DFT results

| crystal | case | method | remark | result |
|---|---|---|---|---|
| a-In–Ga–Zn–O with cation ratio In:Ga:Zn = 2:1:1 | O atom (bonded to 1 In, 1 Ga and 1 Zn at 1.84 to 2.14 Å), defect-free, quenched sample 3 | LAK on r²SCAN geometries | such values missed their lab check; a learned potential made the glass | quadrupole coupling C_Q of ¹⁷O -3.34 MHz |
| low-density a-InGaZnO4 model with ρ = 4.75 g·cm⁻³ | In atom (bonded to 5 O; 3.94 Å from the defect) at interstitial H (charge +1; as a hydroxyl; nearest metals Zn at 2.4 Å, Ga at 2.5 Å, Ga at 2.6 Å, In at 2.8 Å and In at 3.0 Å) | HSE06 on r²SCAN geometries | such values missed their lab check, which had only other elements; a learned potential made the glass; includes a lasting rearrangement of the glass | quadrupole coupling C_Q of ¹¹⁵In -157 MHz |